Simulation summary

At the HSE06 ΔSCF on r²SCAN+rVV10 geometries level, an N atom (bonded to 2 C) of intact adsorbed 1,2,4-triazole on hydroxylated anatase TiO₂ (001) facet with 4.7 singly coordinated OH groups per nm² (adsorption density 0.78 nm⁻²) (remark: not checked against measurements; the real surface's full reconstruction is left out) shows a core-level N 1s binding-energy shift (relative to N bonded to 2 C in gaseous triazole) of -0.25 eV.